Relaxed structures from a DFT study of Sn at the coincidence interface of Ir(111) with O-terminated α-quartz SiO2(0001)

They can include metastable forms and reference structures, such as a clean host or a free molecule. Learned potentials proposed many of the starting structures, and made any amorphous part.

A periodic cell (Ir77O48Si20Sn), relaxed in r2SCAN with the first 25 atoms held:
146
Lattice="9.5154 2.3545 0 -6.7967 7.0634 0 0.8996 0.0481 23.8872" pbc="T T T"
Ir -0.681 1.996 0.01
Ir 1.991 2.03 0.013
Ir 4.711 2.02 0.024
Ir 7.373 2.006 0.012
Ir -2.09 4.313 0.049
Ir -0.788 6.667 0.036
Ir 4.712 6.738 0.035
Ir 0.621 4.396 0.058
Si 3.661 5.939 20.969
Si 1.976 1.242 21.064
Si 6.921 3.018 21.11
Si -1.114 5.531 21.125
O 3.867 4.544 21.793
O -5.101 6.904 21.824
O 6.925 4.425 21.892
O 2.847 6.952 21.947
O -1.066 4.178 21.991
O 1.692 2.418 22.22
O -1.355 6.789 22.16
O 6.952 1.861 22.285
Ir 4.201 4.455 23.779
Ir -5.232 6.776 23.821
Ir 6.935 4.45 23.862
Ir -2.529 6.747 23.866
Ir 2.864 6.812 23.873
Ir 3.339 1.254 2.139
Ir 4.69 3.608 2.122
Ir 7.425 3.61 2.12
Ir -4.814 5.97 2.137
Ir 0.631 5.966 2.127
Ir 1.993 8.319 2.12
Ir 0.631 1.236 2.192
Ir -0.731 3.596 2.205
Ir 2 3.606 2.189
Ir -2.105 5.93 2.212
Ir 6.042 5.94 2.174
Ir 3.328 5.958 2.152
Ir -0.734 8.306 2.231
Ir -2.102 2.805 4.365
Ir 0.626 2.799 4.408
Ir 3.346 2.801 4.373
Ir 6.062 2.804 4.4
Ir 8.781 2.804 4.368
Ir -3.455 5.171 4.391
Ir -0.737 5.165 4.391
Ir 1.996 5.157 4.399
Ir 4.7 5.153 4.385
Ir -4.818 7.508 4.374
Ir -2.091 7.522 4.412
Ir 0.631 7.519 4.382
Ir 3.347 7.504 4.403
Ir -0.723 2.028 6.603
Ir 1.996 2.025 6.621
Ir 4.704 2.024 6.631
Ir 7.417 2.026 6.634
Ir -2.094 4.361 6.629
Ir 0.626 4.377 6.611
Ir 3.341 4.384 6.603
Ir 6.058 4.376 6.611
Ir -6.172 6.729 6.601
Ir -3.442 6.728 6.628
Ir -0.722 6.721 6.589
Ir 1.98 6.725 6.614
Ir 4.706 6.727 6.613
Ir 0.616 1.248 8.776
Ir -0.757 3.588 8.824
Ir 4.696 3.58 8.823
Ir 7.431 3.573 8.821
Ir 0.635 5.943 8.835
Ir 6.097 5.925 8.835
Ir -4.819 5.951 8.764
Ir -2.096 5.956 8.844
Ir 3.351 1.244 8.884
Ir 1.974 3.586 8.875
Ir 3.351 5.904 8.872
Ir -0.74 8.278 8.856
Ir 1.968 8.269 8.852
Ir 8.848 2.757 10.947
Ir 1.938 0.5 10.963
Ir 3.291 2.804 11.041
Ir 0.574 2.856 10.985
Ir -3.478 5.244 10.969
Ir -0.759 5.203 10.956
Ir 2.014 5.153 11.024
Ir 4.767 5.179 10.992
Ir 3.391 7.498 10.973
Ir -2.126 7.505 11.067
Ir 0.663 7.463 11.054
Sn 6.131 2.791 11.249
Ir -2.061 2.918 11.308
O 0.368 0.285 12.714
O 4.864 7.628 12.716
O -0.566 2.744 12.821
O 5.975 5.268 12.838
O 3.241 2.747 13.003
O 1.965 5.13 12.973
O 0.703 7.464 13.039
O -2.185 7.546 13.052
Si -0.199 1.415 13.747
Si 5.478 6.545 13.782
Si 4.235 1.825 13.881
Si 1.011 6.099 13.852
O 5.563 2.706 14.253
O -0.341 5.301 14.268
O 8.079 3.167 14.569
O -2.887 4.912 14.639
O 0.981 1.836 14.734
O 4.36 5.919 14.73
O 1.811 6.444 15.218
O 3.539 1.414 15.275
Si 6.712 2.882 15.386
Si -1.468 5.111 15.4
Si 2.031 1.259 15.809
Si 3.193 5.889 15.835
O -5.06 6.771 16.133
O 6.748 1.555 16.299
O -1.252 3.759 16.267
O 6.497 4.153 16.376
O 3.004 4.38 16.375
O -1.423 6.359 16.431
O 3.59 6.844 17.063
O 1.856 2.125 17.151
Si 7.405 5.17 17.268
Si -0.651 7.494 17.3
Si 3.995 8.339 17.473
Si 2.425 3.552 17.643
O 0.607 6.889 18.128
O 2.754 9.112 18.129
O -1.059 2.046 18.201
O 6.414 6.012 18.217
O 1.212 4.361 18.337
O -1.738 8.124 18.322
O -4.327 5.934 18.556
O 3.631 3.272 18.67
Si 9.197 3.29 19.086
Si 1.22 5.776 19.129
Si -3.516 4.764 19.321
Si 4.442 2.092 19.407
O 2.753 5.962 19.616
O 0.98 1.54 19.829
O -2.21 5.458 19.955
O 8.225 2.739 20.235
O 5.644 2.811 20.183
O 3.481 1.346 20.477
O 0.325 5.756 20.458
O 5.123 6.47 20.506

A periodic cell (Ir77O48Si20Sn), relaxed in r2SCAN with the first 25 atoms held:
146
Lattice="9.5154 2.3545 0 -6.7967 7.0634 0 0.8996 0.0481 23.8872" pbc="T T T"
Ir -0.681 1.996 0.01
Ir 1.991 2.03 0.013
Ir 4.711 2.02 0.024
Ir 7.373 2.006 0.012
Ir -2.09 4.313 0.049
Ir -0.788 6.667 0.036
Ir 4.712 6.738 0.035
Ir 0.621 4.396 0.058
Si 3.661 5.939 20.969
Si 1.976 1.242 21.064
Si 6.921 3.018 21.11
Si -1.114 5.531 21.125
O 3.867 4.544 21.793
O -5.101 6.904 21.824
O 6.925 4.425 21.892
O 2.847 6.952 21.947
O -1.066 4.178 21.991
O 1.692 2.418 22.22
O -1.355 6.789 22.16
O 6.952 1.861 22.285
Ir 4.201 4.455 23.779
Ir -5.232 6.776 23.821
Ir 6.935 4.45 23.862
Ir -2.529 6.747 23.866
Ir 2.864 6.812 23.873
Ir 3.341 1.248 2.137
Ir 4.695 3.606 2.12
Ir 7.428 3.603 2.115
Ir -4.812 5.967 2.135
Ir 0.631 5.965 2.126
Ir 1.994 8.315 2.119
Ir 0.634 1.226 2.192
Ir -0.727 3.583 2.2
Ir 2.013 3.604 2.185
Ir -2.105 5.928 2.21
Ir 6.048 5.938 2.172
Ir 3.332 5.956 2.153
Ir -0.734 8.299 2.225
Ir -2.091 2.796 4.362
Ir 0.637 2.798 4.394
Ir 3.353 2.792 4.371
Ir 6.068 2.796 4.386
Ir 8.788 2.8 4.367
Ir -0.731 5.147 4.373
Ir 4.703 5.142 4.381
Ir -3.456 5.159 4.394
Ir 1.993 5.152 4.391
Ir -4.814 7.507 4.384
Ir -2.075 7.505 4.417
Ir 0.639 7.507 4.379
Ir 3.351 7.495 4.397
Ir -0.73 2.005 6.618
Ir 1.997 2.005 6.613
Ir 4.712 2.016 6.612
Ir 7.425 2.019 6.62
Ir -2.076 4.355 6.614
Ir 0.636 4.367 6.611
Ir 3.362 4.363 6.617
Ir 6.068 4.367 6.59
Ir -6.171 6.71 6.593
Ir -3.434 6.716 6.613
Ir -0.716 6.734 6.598
Ir 1.992 6.711 6.615
Ir 4.719 6.719 6.6
Ir 0.631 1.228 8.78
Ir -0.74 3.576 8.818
Ir 1.985 3.569 8.839
Ir 4.696 3.568 8.835
Ir 7.442 3.57 8.825
Ir -4.806 5.941 8.756
Ir -2.093 5.936 8.827
Ir 0.641 5.92 8.807
Ir 3.356 5.898 8.847
Ir 6.106 5.933 8.807
Ir 3.356 1.214 8.861
Ir -0.718 8.248 8.866
Ir 2 8.224 8.856
Ir 8.807 2.743 10.949
Ir -0.775 5.166 10.949
Ir 1.943 0.494 10.951
Ir 0.549 2.829 10.971
Ir 3.388 2.768 10.993
Ir 6.113 2.767 10.957
Ir 4.866 5.098 10.982
Ir -3.463 5.224 10.952
Ir 3.421 7.506 10.965
Ir -2.052 7.497 11.053
Ir 0.655 7.489 11.07
Ir -2.062 2.842 11.334
Sn 2.087 5.099 11.424
O 0.288 0.25 12.716
O 4.867 7.645 12.687
O -0.586 2.723 12.833
O 5.954 5.27 12.849
O 3.324 2.759 12.951
O -2.102 7.57 13.023
O 0.741 7.469 13.059
O 1.897 5.059 13.371
Si -0.213 1.395 13.767
Si 4.316 1.854 13.848
Si 5.439 6.559 13.78
Si 0.957 6.182 14.027
O 5.597 2.749 14.283
O -0.442 5.451 14.377
O 1.026 1.819 14.676
O 8.114 3.18 14.677
O -2.954 4.92 14.677
O 4.268 5.99 14.697
O 3.575 1.423 15.22
Si 6.715 2.882 15.437
O 1.749 6.605 15.382
Si -1.559 5.143 15.477
Si 2.075 1.281 15.771
Si 3.159 5.968 15.864
O -5.007 6.801 16.144
O -1.297 3.761 16.28
O -0.097 8.595 16.317
O 6.478 4.135 16.446
O 2.984 4.451 16.385
O -1.529 6.347 16.559
O 1.878 2.165 17.101
O 3.657 6.88 17.089
Si 7.378 5.183 17.304
Si -0.69 7.496 17.347
Si 4.019 8.388 17.483
Si 2.419 3.588 17.632
O 2.75 9.161 18.092
O 6.381 6.047 18.225
O 0.579 6.904 18.167
O -1.076 2.093 18.255
O 1.195 4.372 18.337
O -1.757 8.158 18.361
O -4.34 5.99 18.607
O 3.61 3.302 18.677
Si 9.189 3.306 19.09
Si 1.213 5.78 19.141
Si -3.53 4.795 19.336
Si 4.426 2.135 19.426
O 2.751 5.964 19.617
O 0.981 1.54 19.83
O -2.208 5.47 19.957
O 8.223 2.726 20.232
O 5.634 2.851 20.192
O 3.483 1.376 20.5
O 0.336 5.745 20.481
O 5.121 6.485 20.523

A periodic cell (Ir78O48Si20Sn), relaxed in r2SCAN with the first 25 atoms held:
147
Lattice="9.5154 2.3545 0 -6.7967 7.0634 0 0.8996 0.0481 23.8872" pbc="T T T"
Ir -0.681 1.996 0.01
Ir 1.991 2.03 0.013
Ir 4.711 2.02 0.024
Ir 7.373 2.006 0.012
Ir -2.09 4.313 0.049
Ir -0.788 6.667 0.036
Ir 4.712 6.738 0.035
Ir 0.621 4.396 0.058
Si 3.661 5.939 20.969
Si 1.976 1.242 21.064
Si 6.921 3.018 21.11
Si -1.114 5.531 21.125
O 3.867 4.544 21.793
O -5.101 6.904 21.824
O 6.925 4.425 21.892
O 2.847 6.952 21.947
O -1.066 4.178 21.991
O 1.692 2.418 22.22
O -1.355 6.789 22.16
O 6.952 1.861 22.285
Ir 4.201 4.455 23.779
Ir -5.232 6.776 23.821
Ir 6.935 4.45 23.862
Ir -2.529 6.747 23.866
Ir 2.864 6.812 23.873
Ir 3.334 1.252 2.132
Ir 4.682 3.611 2.108
Ir 7.422 3.603 2.116
Ir -4.82 5.966 2.13
Ir 0.622 5.965 2.122
Ir 3.33 5.954 2.144
Ir 1.987 8.322 2.107
Ir 0.628 1.231 2.189
Ir -0.735 3.585 2.197
Ir 2.004 3.606 2.175
Ir -2.11 5.925 2.204
Ir 6.042 5.938 2.166
Ir -0.745 8.303 2.22
Ir -2.109 2.8 4.352
Ir 0.625 2.803 4.386
Ir 3.333 2.794 4.36
Ir 6.049 2.793 4.376
Ir 8.772 2.801 4.352
Ir 4.683 5.147 4.369
Ir -3.467 5.167 4.377
Ir -0.745 5.154 4.374
Ir 1.978 5.159 4.372
Ir -4.826 7.504 4.365
Ir -2.098 7.512 4.4
Ir 0.616 7.504 4.36
Ir 3.331 7.501 4.377
Ir -0.752 2.007 6.593
Ir 1.974 2.022 6.61
Ir 4.682 2.023 6.604
Ir 7.398 2.019 6.595
Ir -2.114 4.361 6.597
Ir 0.61 4.375 6.592
Ir 3.329 4.37 6.603
Ir 6.033 4.368 6.556
Ir -6.188 6.724 6.575
Ir -3.479 6.732 6.593
Ir -0.749 6.73 6.598
Ir 1.976 6.725 6.58
Ir 4.688 6.724 6.585
Ir 0.612 1.229 8.76
Ir -0.742 3.583 8.773
Ir 4.669 3.565 8.788
Ir 7.422 3.571 8.773
Ir -4.833 5.933 8.775
Ir 3.297 5.932 8.827
Ir -2.134 5.96 8.813
Ir 0.609 5.953 8.805
Ir 6.037 5.959 8.763
Ir -0.764 8.267 8.847
Ir 1.939 8.282 8.779
Ir 3.322 1.224 8.881
Ir 1.97 3.589 8.854
Ir 1.914 0.442 10.941
Ir -2.16 2.751 10.909
Ir 6.078 2.845 10.932
Ir 8.743 2.804 10.936
Ir -0.764 5.168 10.882
Ir 4.71 5.15 10.929
Ir 3.322 7.464 10.914
Ir 0.625 2.754 10.973
Ir 3.362 2.825 11.027
Ir -3.507 5.143 10.962
Ir 1.97 5.162 11.03
Ir -2.09 7.537 11.043
Ir 0.612 7.513 11.038
O 3.099 9.408 12.62
O -3.816 5.396 12.892
O 3.488 2.884 12.999
O 1.745 5.075 13.027
O -2.006 7.673 13.013
Sn -0.928 3.986 13.076
O 0.721 7.535 13.056
O 0.406 2.521 13.279
Si 4.558 1.996 13.832
Si 0.255 1.008 13.896
Si 1.065 6.23 13.911
O -2.527 3.324 14.009
O 5.896 2.863 14.203
Si -3.639 4.501 14.202
O -0.344 5.422 14.547
O 8.426 3.202 14.746
O 4.483 6.203 14.652
O 1.526 0.731 14.818
O 1.911 6.562 15.236
O 3.975 1.619 15.303
O -2.95 5.486 15.322
Si 6.96 3.037 15.413
Si -1.426 5.365 15.84
Si 3.394 6.299 15.834
Si 2.514 1.378 15.911
O 6.946 1.73 16.361
O 6.651 4.262 16.442
O 1.917 2.764 16.495
O -1.203 3.929 16.515
O 3.405 4.929 16.664
O 3.789 7.547 16.741
O -1.052 6.527 16.81
O -4.204 7.38 17.108
Si -2.168 2.99 17.419
Si 2.507 3.883 17.503
Si -0.387 7.806 17.499
Si -5.353 6.412 17.692
O 9.587 2.517 17.939
O 1.223 4.639 18.145
O 6.218 6.23 18.168
O 5.218 1.31 18.401
O 0.871 7.277 18.369
O -1.237 2.345 18.554
O 3.462 3.238 18.629
Si 9.132 3.48 19.146
O -4.707 5.913 19.071
Si 1.275 5.918 19.143
Si 4.405 2.221 19.445
Si -3.611 4.802 19.471
O 2.829 5.96 19.591
O 0.947 1.639 19.885
O -2.243 5.485 19.974
O 8.195 2.69 20.188
O 5.567 2.974 20.256
O 0.316 5.739 20.411
O 3.475 1.37 20.463
O 5.203 6.351 20.664

A slab (Ir77O48Si20Sn), relaxed in r2SCAN with the first 25 atoms held:
146
Lattice="9.5154 2.3545 0 -6.7967 7.0634 0 0 0 35.48" pbc="T T F"
Si 3.661 5.939 15.06
Si 1.976 1.242 15.155
Si 6.921 3.018 15.202
Si -1.114 5.531 15.216
O 3.867 4.544 15.885
O -5.101 6.904 15.916
O 6.925 4.425 15.984
O 2.847 6.952 16.038
O -1.066 4.178 16.082
O 1.692 2.418 16.311
O -1.355 6.789 16.251
O 6.952 1.861 16.377
Ir 4.201 4.455 17.87
Ir -5.232 6.776 17.913
Ir 0.219 2.044 17.989
Ir 2.89 2.078 17.992
Ir 5.61 2.068 18.002
Ir 8.272 2.054 17.991
Ir -3.903 4.432 18.013
Ir -1.19 4.361 18.028
Ir 1.52 4.444 18.036
Ir 6.935 4.45 17.953
Ir -2.529 6.747 17.958
Ir 0.112 6.715 18.015
Ir 2.864 6.812 17.964
O -1.039 1.631 6.499
O 3.727 2.914 6.501
O -4.232 4.861 6.527
O 0.683 6.341 6.507
O -1.399 2.829 7.513
O -4.854 6.01 7.459
O 0.127 7.46 7.521
O 3.144 3.933 7.604
Si -0.586 1.525 8.05
Si 4.141 2.726 8.054
Si -3.88 4.88 8.108
Si 0.963 6.186 8.092
O 0.942 1.607 8.489
O 5.608 3.059 8.577
O -2.447 5.326 8.645
O 2.395 6.426 8.742
O 3.527 1.544 8.962
O 0.174 5.121 9.007
O 8.186 2.907 9.091
O 4.988 6.157 9.126
Si 2.059 1.34 9.616
Si 6.705 2.781 9.725
Si -1.277 5.021 9.71
Si 3.526 6.044 9.822
O -4.831 6.916 10.245
O -1.457 3.533 10.307
O -0.256 8.36 10.317
O 3.298 4.565 10.437
O 1.864 2.393 10.827
O 6.531 3.852 10.931
O -1.367 6.075 10.933
O 3.448 7.107 11.033
Si -2.211 2.787 11.529
Si -5.529 6.185 11.521
Si -0.685 7.406 11.542
Si 2.509 3.678 11.554
O -6.774 7.064 12.049
O 1.282 4.501 12.217
O -3.248 3.761 12.279
O 0.668 7.04 12.353
O -1.777 8.105 12.487
O -1.098 2.329 12.595
O 3.567 3.219 12.681
O -4.461 6.012 12.726
Si -0.341 1.057 13.213
Si 1.255 5.793 13.2
Si -3.583 4.847 13.436
Si 4.417 2.132 13.512
O 2.784 5.936 13.696
O 1.009 1.569 13.916
O -2.246 5.496 14.062
O 8.233 2.719 14.317
O 5.637 2.867 14.254
O 0.323 5.648 14.5
O 3.489 1.396 14.611
O 5.119 6.503 14.637
Ir -1.187 1.299 20.098
Ir 4.237 1.305 20.116
Ir 5.587 3.658 20.106
Ir -3.914 6.014 20.115
Ir 1.525 6.02 20.113
Ir 4.227 6.008 20.137
Ir 2.895 8.367 20.097
Ir 1.532 1.281 20.174
Ir -2.567 3.629 20.153
Ir 0.164 3.638 20.181
Ir 2.902 3.657 20.161
Ir -1.208 5.982 20.188
Ir 0.159 8.354 20.213
Ir 0.163 0.499 22.351
Ir -1.203 2.849 22.356
Ir 1.525 2.848 22.379
Ir 4.239 2.851 22.352
Ir 6.957 2.853 22.38
Ir -2.56 5.213 22.371
Ir 0.157 5.203 22.362
Ir 2.881 5.205 22.372
Ir 5.596 5.2 22.371
Ir -3.92 7.554 22.357
Ir -1.194 7.563 22.391
Ir 1.524 7.566 22.364
Ir 4.245 7.551 22.389
Ir 0.161 2.067 24.6
Ir 2.88 2.069 24.602
Ir 5.599 2.069 24.605
Ir 8.317 2.063 24.587
Ir -3.926 4.425 24.592
Ir -1.199 4.417 24.603
Ir 1.53 4.426 24.585
Ir 4.246 4.42 24.598
Ir 6.958 4.423 24.6
Ir -5.28 6.78 24.59
Ir -2.561 6.775 24.6
Ir 0.16 6.771 24.597
Ir 2.88 6.776 24.598
Ir -1.2 1.297 26.812
Ir 1.501 1.295 26.817
Ir 4.24 1.282 26.796
Ir -2.548 3.636 26.814
Ir 0.15 3.628 26.81
Ir 2.876 3.642 26.797
Ir 5.617 3.651 26.813
Ir -3.922 5.988 26.795
Ir -1.196 5.97 26.814
Ir 1.52 5.994 26.785
Ir 4.239 5.992 26.812
Ir 0.166 8.349 26.806
Ir 2.878 8.353 26.791
Ir 0.202 0.45 28.985
Ir 1.58 2.842 28.985
Ir 6.909 2.81 28.984
Ir 4.235 2.863 28.974
Ir 2.867 5.194 28.97
Ir 5.538 5.199 28.988
Ir -2.576 5.276 28.98
Ir 0.187 5.264 28.983
Ir -3.926 7.557 28.978
Ir -1.187 7.555 28.978
Ir 1.515 7.579 28.968
Ir 4.252 7.561 28.972
Sn -1.199 2.853 29.453

A slab (Ir78O48Si20Sn), relaxed in r2SCAN with the first 25 atoms held:
147
Lattice="9.5154 2.3545 0 -6.7967 7.0634 0 0 0 35.48" pbc="T T F"
Si 3.661 5.939 15.06
Si 1.976 1.242 15.155
Si 6.921 3.018 15.202
Si -1.114 5.531 15.216
O 3.867 4.544 15.885
O -5.101 6.904 15.916
O 6.925 4.425 15.984
O 2.847 6.952 16.038
O -1.066 4.178 16.082
O 1.692 2.418 16.311
O -1.355 6.789 16.251
O 6.952 1.861 16.377
Ir 4.201 4.455 17.87
Ir -5.232 6.776 17.913
Ir 0.219 2.044 17.989
Ir 2.89 2.078 17.992
Ir 5.61 2.068 18.002
Ir 8.272 2.054 17.991
Ir -3.903 4.432 18.013
Ir -1.19 4.361 18.028
Ir 1.52 4.444 18.036
Ir 6.935 4.45 17.953
Ir -2.529 6.747 17.958
Ir 0.112 6.715 18.015
Ir 2.864 6.812 17.964
O -1.039 1.631 6.5
O 3.73 2.913 6.5
O -4.231 4.867 6.527
O 0.677 6.344 6.509
O -1.4 2.828 7.513
O -4.854 6.013 7.462
O 0.124 7.462 7.526
O 3.146 3.932 7.601
Si -0.587 1.525 8.051
Si 4.142 2.726 8.054
Si -3.88 4.882 8.108
Si 0.961 6.187 8.094
O 0.942 1.609 8.49
O 5.608 3.059 8.579
O -2.447 5.326 8.647
O 2.395 6.425 8.741
O 3.526 1.544 8.961
O 0.173 5.12 9.007
O 8.185 2.907 9.092
O 4.988 6.157 9.124
Si 2.06 1.34 9.616
Si 6.705 2.78 9.726
Si -1.277 5.021 9.711
Si 3.526 6.043 9.821
O -4.831 6.916 10.246
O -1.457 3.532 10.308
O -0.256 8.36 10.318
O 3.298 4.565 10.437
O 1.865 2.393 10.827
O 6.532 3.851 10.932
O -1.367 6.074 10.934
O 3.448 7.107 11.031
Si -2.211 2.787 11.53
Si -5.529 6.185 11.521
Si -0.685 7.406 11.543
Si 2.509 3.679 11.554
O -6.774 7.064 12.049
O 1.282 4.501 12.216
O -3.248 3.76 12.28
O 0.668 7.04 12.354
O -1.778 8.106 12.487
O -1.097 2.329 12.596
O 3.567 3.22 12.68
O -4.462 6.011 12.726
Si -0.341 1.056 13.213
Si 1.255 5.793 13.2
Si -3.583 4.847 13.436
Si 4.417 2.132 13.512
O 2.785 5.936 13.696
O 1.009 1.568 13.916
O -2.246 5.497 14.062
O 8.233 2.719 14.317
O 5.637 2.867 14.254
O 0.323 5.647 14.5
O 3.489 1.397 14.611
O 5.119 6.504 14.637
Ir -1.186 1.296 20.1
Ir 4.239 1.306 20.116
Ir 5.59 3.658 20.109
Ir -3.913 6.014 20.119
Ir 1.525 6.015 20.111
Ir 4.232 6.008 20.133
Ir 2.892 8.37 20.095
Ir 1.532 1.279 20.174
Ir -2.565 3.629 20.154
Ir 0.167 3.637 20.182
Ir 2.903 3.655 20.164
Ir -1.207 5.982 20.189
Ir 0.159 8.354 20.217
Ir 0.168 0.496 22.354
Ir -1.199 2.849 22.352
Ir 1.53 2.849 22.382
Ir 6.96 2.848 22.39
Ir 4.24 2.851 22.356
Ir -2.561 5.213 22.374
Ir 0.16 5.202 22.365
Ir 2.891 5.21 22.365
Ir 5.597 5.203 22.374
Ir -3.919 7.551 22.359
Ir -1.194 7.56 22.393
Ir 1.528 7.555 22.359
Ir 4.243 7.554 22.381
Ir 0.161 2.067 24.593
Ir 2.885 2.066 24.602
Ir 5.604 2.068 24.605
Ir 8.319 2.072 24.598
Ir -3.915 4.418 24.603
Ir -1.197 4.419 24.599
Ir 1.524 4.419 24.598
Ir 4.245 4.414 24.597
Ir 6.962 4.418 24.596
Ir -5.275 6.775 24.594
Ir -2.556 6.775 24.602
Ir 0.171 6.779 24.595
Ir 2.885 6.776 24.593
Ir -1.191 1.285 26.807
Ir 1.524 1.272 26.806
Ir 4.243 1.27 26.799
Ir -2.564 3.649 26.802
Ir 0.164 3.638 26.8
Ir 2.882 3.634 26.81
Ir 5.599 3.64 26.81
Ir -3.916 5.99 26.836
Ir -1.198 5.999 26.803
Ir 1.529 5.995 26.791
Ir 4.252 5.993 26.816
Ir 0.166 8.343 26.827
Ir 2.895 8.354 26.798
Ir 0.149 0.5 28.971
Ir -1.189 2.848 28.974
Ir 1.523 2.86 28.979
Ir 4.245 2.856 28.974
Ir 6.961 2.857 28.98
Ir -2.494 5.182 29.026
Ir 0.173 5.203 28.971
Ir 2.877 5.201 28.976
Ir 5.616 5.191 28.975
Ir 4.186 7.525 29.03
Ir -3.914 7.625 29.025
Ir -1.183 7.571 28.976
Ir 1.526 7.558 28.976
Sn -3.912 5.987 31.17

A slab (Ir78O48Si20Sn), relaxed in r2SCAN with the first 25 atoms held:
147
Lattice="9.5154 2.3545 0 -6.7967 7.0634 0 0 0 35.48" pbc="T T F"
Si 3.661 5.939 15.06
Si 1.976 1.242 15.155
Si 6.921 3.018 15.202
Si -1.114 5.531 15.216
O 3.867 4.544 15.885
O -5.101 6.904 15.916
O 6.925 4.425 15.984
O 2.847 6.952 16.038
O -1.066 4.178 16.082
O 1.692 2.418 16.311
O -1.355 6.789 16.251
O 6.952 1.861 16.377
Ir 4.201 4.455 17.87
Ir -5.232 6.776 17.913
Ir 0.219 2.044 17.989
Ir 2.89 2.078 17.992
Ir 5.61 2.068 18.002
Ir 8.272 2.054 17.991
Ir -3.903 4.432 18.013
Ir -1.19 4.361 18.028
Ir 1.52 4.444 18.036
Ir 6.935 4.45 17.953
Ir -2.529 6.747 17.958
Ir 0.112 6.715 18.015
Ir 2.864 6.812 17.964
O -1.042 1.636 6.498
O 3.73 2.916 6.497
O -4.228 4.874 6.526
O 0.675 6.346 6.508
O -1.402 2.832 7.514
O -4.85 6.02 7.46
O 0.121 7.464 7.526
O 3.146 3.935 7.6
Si -0.588 1.528 8.049
Si 4.142 2.728 8.051
Si -3.879 4.887 8.107
Si 0.96 6.189 8.093
O 0.941 1.611 8.487
O 5.608 3.061 8.578
O -2.445 5.33 8.648
O 2.394 6.428 8.74
O 3.526 1.546 8.958
O 0.174 5.122 9.007
O 8.185 2.909 9.089
O 4.987 6.162 9.122
Si 2.059 1.343 9.613
Si 6.705 2.782 9.724
Si -1.276 5.023 9.712
Si 3.525 6.047 9.819
O -4.831 6.919 10.245
O -1.456 3.535 10.308
O -0.255 8.362 10.317
O 3.298 4.569 10.435
O 1.865 2.396 10.825
O 6.532 3.853 10.93
O -1.366 6.076 10.934
O 3.447 7.109 11.03
Si -2.21 2.788 11.529
Si -5.529 6.187 11.52
Si -0.683 7.408 11.543
Si 2.51 3.681 11.552
O -6.774 7.066 12.049
O 1.282 4.502 12.216
O -3.248 3.761 12.279
O 0.669 7.042 12.354
O -1.776 8.107 12.488
O -1.098 2.33 12.596
O 3.568 3.221 12.678
O -4.462 6.012 12.725
Si -0.342 1.057 13.213
Si 1.255 5.794 13.199
Si -3.583 4.848 13.436
Si 4.417 2.134 13.511
O 2.785 5.936 13.696
O 1.009 1.569 13.916
O -2.246 5.497 14.062
O 8.232 2.719 14.316
O 5.637 2.869 14.254
O 0.323 5.649 14.499
O 3.488 1.398 14.61
O 5.119 6.505 14.637
Ir -1.185 1.297 20.099
Ir 4.239 1.307 20.117
Ir 5.589 3.657 20.105
Ir -3.913 6.013 20.119
Ir 1.522 6.015 20.111
Ir 4.232 6.009 20.135
Ir 2.893 8.371 20.094
Ir 1.532 1.28 20.174
Ir -2.566 3.631 20.155
Ir 0.167 3.638 20.181
Ir 2.903 3.655 20.163
Ir -1.207 5.983 20.188
Ir 0.16 8.354 20.22
Ir -1.201 2.85 22.349
Ir 0.168 0.497 22.353
Ir 1.53 2.85 22.381
Ir 4.241 2.854 22.354
Ir 6.963 2.851 22.386
Ir -2.561 5.212 22.375
Ir 0.16 5.2 22.365
Ir 2.892 5.21 22.362
Ir 5.598 5.202 22.376
Ir -3.918 7.551 22.357
Ir -1.193 7.564 22.397
Ir 1.528 7.554 22.361
Ir 4.243 7.553 22.384
Ir 0.167 2.067 24.597
Ir 2.886 2.066 24.603
Ir 5.601 2.06 24.601
Ir 8.316 2.077 24.592
Ir -3.915 4.42 24.614
Ir -1.194 4.418 24.598
Ir 1.526 4.42 24.597
Ir 4.243 4.417 24.598
Ir 6.964 4.423 24.596
Ir -5.274 6.776 24.592
Ir -2.558 6.775 24.599
Ir 0.176 6.778 24.593
Ir 2.885 6.775 24.593
Ir -1.198 1.292 26.805
Ir 1.526 1.276 26.811
Ir 4.241 1.274 26.804
Ir 0.16 3.639 26.804
Ir 2.89 3.642 26.813
Ir 5.602 3.632 26.782
Ir -2.563 3.651 26.823
Ir -3.919 5.979 26.828
Ir -1.184 5.997 26.781
Ir 1.535 5.995 26.797
Ir 4.255 5.994 26.838
Ir 0.168 8.347 26.829
Ir 2.879 8.351 26.777
Ir 0.165 0.497 28.969
Ir -1.172 2.841 28.98
Ir 1.526 2.857 28.978
Ir 4.248 2.851 28.969
Ir 6.963 2.856 28.974
Ir -2.528 5.233 29.028
Ir 0.167 5.206 28.969
Ir 2.862 5.193 28.985
Ir 5.616 5.175 29.03
Ir -3.911 7.585 28.983
Ir -1.192 7.559 28.972
Ir 1.528 7.562 28.971
Ir 4.212 7.571 29.032
Sn -3.908 4.424 31.199
